Relaxed structures from a DFT study of interstitial O near the interface of HfO2/SiO2 on Si(001)

They can include metastable forms and reference structures, such as a clean host or a free molecule. Learned potentials proposed many of the starting structures, and made any amorphous part.

A periodic cell (H8Hf66O261Si244, charge -2), relaxed in HSE06:
579
Lattice="10.8885 10.8885 0 -10.8885 10.8885 0 1.0762 -0.3654 37.9438" pbc="T T T"
O -2.563 8.11 0.232
O -8.03 13.61 0.187
O 2.862 13.611 0.179
O -2.562 18.999 0.231
Si -1.42 9.262 0.26
Si -6.852 14.735 0.298
Si 4.04 14.735 0.287
Si -1.416 20.148 0.259
Si 1.599 1.722 0.432
Si 2.014 7.052 0.373
Si -6.777 9.385 0.429
Si 4.116 9.39 0.433
Si 1.603 12.61 0.427
Si 2.012 17.933 0.363
Si -3.682 6.968 0.498
Si -3.68 17.857 0.501
Si -1.704 3.568 0.622
Si -3.377 12.678 0.581
Si 7.511 12.676 0.576
Si -1.705 14.456 0.624
Si 0.251 8.145 1.544
Si 0.252 19.029 1.541
Si -8.053 10.937 1.627
Si 2.838 10.94 1.628
Si 3.031 5.46 1.72
Si -5.248 8.19 1.749
Si -2.398 10.899 1.717
Si 8.492 10.899 1.713
Si -5.21 13.665 1.666
Si 5.68 13.666 1.661
Si 3.032 16.346 1.713
Si -2.573 5.381 1.802
Si 5.642 8.19 1.752
Si -2.573 16.269 1.805
Si 0.105 2.758 1.864
Si 0.107 13.645 1.859
Si -1.095 6.791 2.991
Si -9.356 9.526 2.995
Si 1.534 9.529 2.997
Si -3.849 9.568 3.046
Si 7.043 9.569 3.045
Si -6.611 12.262 2.98
Si 4.28 12.265 2.979
Si -1.094 17.679 2.991
Si 1.565 4.157 3.068
Si -6.544 6.797 3.123
Si 4.346 6.798 3.126
Si 1.567 15.044 3.063
Si -1.101 1.287 3.192
Si -3.959 4.104 3.157
Si -1.1 12.176 3.193
Si -3.959 14.992 3.16
Si -2.536 2.703 4.433
Si 0.217 5.486 4.436
Si -7.973 8.186 4.381
Si -2.478 8.16 4.364
Si 2.916 8.188 4.382
Si -5.253 10.911 4.381
Si 5.637 10.912 4.379
Si -7.956 13.625 4.374
Si -2.535 13.592 4.434
Si 2.934 13.626 4.372
Si 0.219 16.374 4.434
Si -2.476 19.049 4.364
Si -5.242 5.464 4.53
Si -10.627 10.83 4.49
Si 0.263 10.832 4.492
Si -5.241 16.353 4.533
Si -1.152 4.087 5.764
Si 4.255 4.079 5.796
Si -3.827 6.832 5.794
Si 1.572 6.842 5.773
Si -6.6 9.539 5.753
Si -1.147 9.493 5.787
Si 4.291 9.541 5.753
Si -3.903 12.249 5.774
Si 6.986 12.248 5.774
Si -9.279 12.256 5.779
Si 1.612 12.258 5.779
Si -1.15 14.977 5.764
Si 4.255 14.967 5.795
Si -3.825 17.722 5.795
Si 1.571 17.73 5.773
Si -1.148 20.381 5.787
Si 0.216 2.724 7.121
Si 2.913 5.47 7.127
Si -5.223 8.187 7.127
Si 5.667 8.189 7.127
Si -7.934 10.903 7.15
Si -2.52 10.882 7.104
Si 2.957 10.905 7.149
Si 8.367 10.881 7.104
Si -5.247 13.616 7.131
Si 0.219 13.614 7.121
Si 5.64 13.614 7.129
Si 2.913 16.358 7.126
Si -2.493 5.444 7.153
Si 0.211 8.155 7.156
Si -2.491 16.335 7.153
Si 0.209 19.042 7.155
Si -1.17 1.358 8.463
Si -3.888 4.079 8.484
Si 1.563 4.112 8.477
Si -6.59 6.806 8.478
Si -1.141 6.802 8.522
Si 4.3 6.808 8.478
Si -9.316 9.526 8.485
Si -3.858 9.543 8.488
Si 1.576 9.528 8.484
Si 7.032 9.543 8.492
Si -1.167 12.248 8.461
Si -6.572 12.266 8.51
Si 4.319 12.264 8.512
Si -3.884 14.969 8.485
Si 1.565 15.001 8.478
Si -1.142 17.692 8.526
Si 2.955 2.783 9.823
Si -5.239 5.442 9.848
Si 5.654 5.445 9.848
Si -7.934 8.179 9.843
Si 2.957 8.181 9.843
Si 0.174 10.867 9.812
Si 11.058 10.864 9.814
Si -2.535 13.595 9.84
Si 8.346 13.591 9.839
Si 2.959 13.671 9.823
Si 0.211 5.438 9.871
Si -2.519 8.172 9.861
Si 8.369 8.172 9.868
Si -5.191 10.911 9.852
Si 5.698 10.909 9.858
Si 0.213 16.328 9.872
Si 1.562 1.377 11.053
Si 1.57 12.265 11.055
Si -1.208 4.082 11.175
Si -3.899 6.813 11.202
Si 1.59 6.819 11.196
Si 6.992 6.811 11.211
Si -6.531 9.535 11.177
Si -1.179 9.534 11.241
Si 4.361 9.53 11.185
Si -1.198 14.972 11.182
Si 1.589 17.707 11.201
Si 4.32 4.104 11.254
Si 9.707 9.535 11.251
Si -3.86 12.247 11.267
Si 7.027 12.244 11.276
Si 4.319 14.99 11.259
Si 0.166 2.649 12.405
Si -7.917 10.976 12.38
Si 2.973 10.971 12.385
Si 0.185 13.542 12.411
Si -2.555 5.456 12.557
Si 2.971 5.519 12.584
Si -5.206 8.182 12.608
Si 0.224 8.171 12.553
Si 5.684 8.177 12.623
Si -5.206 13.62 12.64
Si 5.676 13.613 12.65
Si -2.546 16.345 12.564
Si 2.967 16.404 12.589
Si 0.224 19.059 12.56
Si -2.555 10.847 12.668
Si 8.328 10.844 12.685
Si 1.524 4.046 13.662
Si -9.217 9.607 13.717
Si 1.674 9.598 13.718
Si 1.538 14.928 13.692
Si -1.158 6.816 13.899
Si -6.61 12.209 13.906
Si -1.093 12.203 13.889
Si 4.278 12.195 13.921
Si 9.783 12.209 13.905
Si -1.151 17.704 13.912
Si -6.636 6.928 14.024
Si 4.256 6.918 14.036
Si -3.871 15.003 14.015
Si 7.008 15.008 14.015
Si -3.884 9.482 14.12
Si 7.005 9.474 14.143
Si 2.615 2.536 15.03
Si 0.048 5.181 15.033
Si 0.048 16.063 15.048
Si 0.565 0.189 15.134
Si 0.559 11.062 15.133
Si 2.62 13.403 15.061
Si -2.165 2.962 15.173
Si -7.604 8.786 15.192
Si 3.27 8.766 15.207
Si -5.785 10.409 15.203
Si 5.093 10.392 15.225
Si -2.153 13.833 15.162
Si -5.044 5.772 15.298
Si 5.86 5.764 15.303
Si -2.648 7.849 15.429
Si 8.256 7.844 15.457
O 1.563 1.405 15.557
O -1.044 4.082 15.618
O 1.555 12.277 15.565
O -1.046 14.962 15.621
O -3.827 6.768 15.723
O 7.078 6.759 15.726
H 0.844 5.801 16.112
H 0.831 16.683 16.137
O 3.019 3.383 16.348
O 3.03 14.205 16.404
O 0.307 10.242 16.523
O -2.673 13.032 16.481
O 8.184 13.085 16.505
O 0.328 21.142 16.528
O 2.457 8.637 16.645
H -5.5 10.833 16.602
H 5.378 10.826 16.62
O 5.134 5.413 16.706
O 5.101 16.327 16.702
O 2.509 19.563 16.657
O -1.977 8.115 16.901
O -1.96 18.985 16.932
Si 1.281 9.372 17.517
Si 1.299 20.264 17.511
O -4.431 14.376 17.756
O 6.483 14.481 17.819
Si 2.587 3.416 17.911
O -0.831 5.953 17.939
Si -3.03 13.59 17.965
Si 7.868 13.654 17.996
Si 2.573 14.281 17.96
O -0.84 16.82 17.979
O 1.081 4.037 18.066
O 1.057 14.89 18.069
Si -5.543 15.504 18.092
Si 5.312 15.557 18.105
Si -1.118 7.531 18.165
O 0.308 8.288 18.211
Si -1.084 18.408 18.193
O 0.36 19.14 18.179
O -1.654 3.535 18.434
O -1.688 14.391 18.428
O -8.243 12.798 18.458
O 3.85 4.191 18.584
Si -0.38 4.546 18.629
O 1.981 10.293 18.629
O 2.653 12.814 18.593
O 3.825 15.112 18.601
Si -0.406 15.394 18.643
O -8.924 10.285 18.663
O -3.428 12.402 18.954
O 7.468 12.496 19.004
O 6.044 5.458 19.264
O -4.948 5.577 19.28
Si 2.053 11.646 19.524
Si -8.824 11.693 19.466
O -1.952 7.733 19.561
O -1.832 18.678 19.614
O 0.569 1.318 19.843
O 6.651 10.186 19.95
O 0.532 12.106 19.863
O 4.27 8.023 20
O -4.26 10.095 19.952
O -0.198 4.787 20.198
Si -3.377 11.44 20.244
O -0.215 15.605 20.212
Si 7.542 11.486 20.261
O -1.792 11.121 20.435
O 9.147 11.191 20.404
Si -4.514 5.209 20.804
O -7.931 11.563 20.791
Si -4.513 16.018 20.818
O 2.893 11.463 20.875
Si -0.483 1.07 21.023
O -3.083 4.524 21.054
Hf 5.788 8.801 21.099
Si -0.509 11.866 21.052
O -3.087 15.332 21.105
Si 3.353 7.471 21.233
Si -1.733 7.984 21.16
Si -1.783 18.886 21.234
O 3.273 5.843 21.299
Hf -4.91 8.825 21.302
O -5.658 15.023 21.415
O 5.252 15.098 21.433
O 6.336 6.589 21.514
O -4.496 6.683 21.49
O 1.894 8.031 21.524
O -0.488 8.855 21.451
O -3.842 12.109 21.624
O -6.76 8.241 21.75
O 7.124 12.14 21.665
O 3.199 16.676 21.661
O -0.667 19.86 21.738
Hf -1.202 4.494 21.819
Hf -1.215 15.335 21.842
O -0.843 2.45 21.869
O 7.708 8.521 21.929
O -0.848 13.265 21.872
O -1.622 6.582 22.024
O -3.027 8.597 22.011
O -1.622 17.45 22.035
O 2.793 3.266 22.11
Si 3.806 4.521 22.05
O 1.545 18.677 22.088
O 2.845 14.062 22.177
Si 3.859 15.296 22.194
O 0.205 0.324 22.285
O 0.129 11.078 22.318
Si 2.998 18.131 22.32
O 4.331 8.116 22.379
O -5.482 10.277 22.578
O 5.23 10.391 22.555
Hf -7.773 12.009 22.709
Hf 3.201 11.872 22.8
Hf 0.892 9.089 22.854
O 0.378 4.87 23.125
O 0.37 15.707 23.133
Hf 0.69 20.168 23.115
O -8.274 10.039 23.232
Hf -3.315 6.689 23.332
Hf 7.504 6.666 23.311
O 2.613 9.979 23.35
Hf 6.517 11.735 23.5
Hf -4.323 11.771 23.525
O -6.04 12.838 23.581
O 4.888 12.912 23.586
O 1.597 1.899 23.689
O 3.754 4.807 23.693
O 1.586 12.692 23.689
O -4.419 5.059 23.821
O 3.821 15.546 23.843
O -4.453 15.914 23.84
Hf -0.445 1.602 23.92
O -2.034 4.908 23.931
Hf -0.45 12.417 23.917
O -2.053 15.76 23.945
O -5.029 7.658 24.009
O -2.512 12.911 23.982
O 8.425 12.92 24.009
O 3.333 18.177 23.994
Hf 1.863 3.92 24.132
Hf -6.477 9.268 24.148
Hf 1.827 14.706 24.138
O 5.982 7.61 24.245
Hf 4.461 9.117 24.19
O 0.649 7.797 24.416
O 3.443 7.288 24.465
O 0.576 18.752 24.635
Hf -0.45 6.079 24.713
O 10.674 10.676 24.715
Hf -0.487 16.942 24.699
O -2.153 7.482 24.782
O -0.346 10.684 24.776
O -2.142 18.338 24.767
O -4.672 10.181 24.891
O 6.27 10.164 24.86
Hf 4.979 5.954 24.997
Hf -3.418 14.529 25.017
Hf 7.496 14.516 24.993
Hf 5.027 16.855 24.967
O -7.178 11.205 25.112
O 3.708 11.305 25.107
O 0.114 3.108 25.232
O 0.103 13.96 25.231
O 1.359 16.399 25.427
O 1.354 5.515 25.491
O -4.33 12.574 25.531
O 6.562 12.589 25.515
Hf -6.367 13.086 25.725
Hf 4.524 13.133 25.699
O 2.715 3.066 25.847
O 2.691 13.942 25.878
O -5.348 14.883 25.914
O 5.589 14.954 25.929
Hf 2.228 7.345 26.017
O -7.199 8.78 26.035
Hf 2.129 18.22 25.988
O 3.8 8.898 26.233
O -4.21 6.331 26.321
O 6.71 6.244 26.374
O 8.632 9.806 26.491
O 3.737 16.94 26.491
O 3.768 5.965 26.611
O -1.105 6.05 26.602
O -2.289 9.773 26.555
O -1.109 16.892 26.593
Hf 8.289 7.579 26.746
Hf 6.844 10.655 26.716
Hf -2.589 7.612 26.78
O 1.253 9.136 26.848
Hf -0.354 10.472 26.764
Hf 10.534 10.48 26.765
Hf -4.054 10.672 26.752
O 1.477 0.825 26.88
O -2.909 3.783 26.895
Hf -7.875 10.483 26.932
Hf 3.03 10.555 26.946
O 1.418 11.71 26.868
O -2.944 14.64 26.934
O 1.264 20.042 26.869
O -0.943 1.504 27.035
Hf 0.938 2.771 27.119
O -0.979 12.386 27.074
Hf 0.901 13.636 27.123
O -6.217 11.813 27.382
O 4.679 11.878 27.375
O 6.564 8.835 27.565
O -4.416 8.864 27.573
Hf -4.398 4.951 27.862
Hf -4.398 15.824 27.918
O 1.906 17.798 28.05
O -0.931 18.826 28.017
O -0.932 7.941 28.053
O -0.511 3.943 28.197
O 1.987 6.964 28.153
O -3.647 12.04 28.202
O 7.26 12.047 28.16
O -0.52 14.822 28.213
O 2.229 3.806 28.337
O 2.221 14.686 28.317
Hf -2.036 13.409 28.393
Hf 8.862 13.413 28.362
Hf 3.366 5.508 28.542
O -2.882 6.187 28.541
O -5.992 14.572 28.503
O 4.892 14.608 28.459
Hf 3.356 16.373 28.472
O -2.864 17.05 28.577
Hf -0.948 5.887 28.737
Hf -0.94 16.766 28.727
O -5.698 6.425 28.835
O 5.218 6.42 28.905
O -8.132 9.708 28.889
O 2.697 9.806 28.915
O -0.291 10.349 28.88
O 10.607 10.349 28.855
Hf 0.817 8.537 28.974
Hf 0.805 19.415 28.96
Hf -5.311 12.784 29.213
Hf 5.584 12.796 29.166
O 0.898 1.886 29.393
Hf -5.135 8.354 29.391
Hf 5.77 8.362 29.371
O 0.9 12.778 29.401
O -3.616 14.355 29.444
O 7.276 14.368 29.396
O 5.382 10.498 29.618
O -5.51 10.487 29.677
O -7.176 12.398 29.931
O 3.731 12.428 29.92
O 0.151 6.946 30.128
O 0.16 17.843 30.119
Hf 2.342 2.976 30.214
Hf 2.343 13.875 30.195
O -1.649 12.761 30.291
O 9.232 12.764 30.26
O 2.878 5.086 30.432
O -3.528 8.229 30.389
O 7.365 8.248 30.387
O 2.879 16.019 30.371
Hf -7.305 10.37 30.536
Hf 3.602 10.395 30.53
Hf -0.017 11.381 30.58
Hf 10.87 11.387 30.571
O -1.365 4.633 30.787
O -1.359 15.521 30.794
O -6.484 8.486 30.917
O 4.411 8.509 30.9
O 0.87 9.36 30.901
O 0.881 20.26 30.878
O 5.849 13.388 31.246
O -5.051 13.379 31.276
Hf -2.975 14.127 31.406
Hf 7.905 14.13 31.379
O 1.93 0.841 31.63
O 1.942 11.732 31.622
O 1.048 3.674 31.692
O 1.069 14.589 31.684
Si 7.702 8.427 31.948
Si -0.318 4.485 31.992
Si -3.186 8.421 31.951
Si -0.308 15.381 31.993
O 3.486 3.373 32.111
O -3.82 4.926 32.102
Hf 0.255 7.857 32.125
O 3.512 14.296 32.065
O -3.813 15.812 32.12
Hf 0.261 18.756 32.121
O -1.734 7.851 32.219
O -1.727 18.757 32.211
O 2.387 7.208 32.267
O -3.43 9.963 32.345
O 7.453 9.969 32.346
O -1.014 10.996 32.301
O 9.87 11.002 32.284
O 2.391 18.112 32.267
Hf 2.509 16.086 32.446
Hf 2.492 5.177 32.474
Si -6.075 13.479 32.537
Si 4.823 13.493 32.508
O 0.341 5.805 32.633
O 0.345 16.71 32.625
O -7.687 9.84 32.724
O 3.216 9.845 32.725
O -3.078 12.609 32.674
O 7.811 12.617 32.653
O -4.386 7.598 32.776
O 6.508 7.598 32.77
Hf 4.049 7.954 32.941
Si -2.479 11.147 32.942
Si 8.406 11.155 32.932
O -6.649 12.004 32.927
O 4.24 12.023 32.9
O 4.735 5.958 32.971
Hf -6.832 7.96 32.955
Si -8.159 11.361 33.011
Si 2.736 11.363 33.004
O 4.733 16.847 32.963
O -1.104 3.588 33.126
Si -4.509 5.948 33.104
Si 6.38 5.951 33.11
O -1.086 14.475 33.126
O 0.296 8.701 33.938
O -5.467 14.19 33.877
O 5.423 14.194 33.858
O 0.296 19.594 33.935
O 1.914 0.779 34.339
O 1.921 11.673 34.331
O 2.436 5.212 34.447
O 2.436 16.103 34.419
O -3.698 5.845 34.523
O -3.702 16.742 34.531
O -2.625 10.956 34.571
O 8.27 10.969 34.561
Si -0.897 3.438 34.769
O 3.421 7.636 34.823
Si -0.893 14.323 34.771
O 3.422 18.52 34.83
O 0.623 2.879 35.136
O 0.627 13.769 35.14
O -1.259 4.905 35.335
O -1.624 7.455 35.277
O -2.08 13.389 35.307
O 8.803 13.397 35.311
O -1.262 15.79 35.334
O -1.623 18.343 35.274
O 3.485 2.518 35.381
Si 2.454 6.475 35.442
Si -0.129 8.132 35.367
O 3.488 13.412 35.369
Si -5.78 13.671 35.395
Si 5.11 13.675 35.379
Si 2.451 17.354 35.432
Si -0.128 19.019 35.363
Si 1.955 1.942 35.47
Si -2.406 6.057 35.489
O 6.205 12.461 35.538
Si 1.96 12.832 35.466
Si -2.406 16.946 35.491
Si -3.071 12.13 35.577
Si 7.816 12.134 35.573
O -4.683 12.459 35.553
O 0.95 6.998 35.764
O 0.948 17.879 35.751
O -0.092 9.216 36.617
O -5.457 14.675 36.646
O 5.434 14.675 36.634
O -0.086 20.1 36.614
O 1.87 1.241 36.934
O 2.883 5.909 36.913
O 1.879 12.128 36.928
O 2.877 16.787 36.904
O -3.037 6.004 36.99
O -3.033 16.891 36.993
O -2.743 11.668 37.086
O 8.14 11.668 37.081
H -0.138 3.635 37.245
H -5.054 9.595 37.165
H 5.839 9.598 37.168
H -0.142 14.523 37.245
O -6.786 7.891 37.907
O 4.105 7.898 37.915
